Calculated properties

α-phase Ga2O3 (space group R-3c) with 3.12% of the Ga atoms replaced by Ti (1.3×10²¹ cm⁻³), q = 0 dopants in a periodic supercell, undoped-host r2SCAN lattice parameters, 1 site symmetry, scalar-relativistic | LAK on r²SCAN geometries (remark: not checked against measurements; another form is close in energy, and other methods may prefer it) | mean energy of the lowest minority-spin Ti d level in the conduction band (above the valence band edge): 5.55 eV | bottom of the lowest minority-spin Ti d level in the conduction band (above the valence band edge): 5.43 eV | top of the lowest minority-spin Ti d level in the conduction band (above the valence band edge): 5.65 eV | filling of the lowest minority-spin Ti d level in the conduction band: 0.0 % | share on Ti of the lowest minority-spin Ti d level in the conduction band: 79 %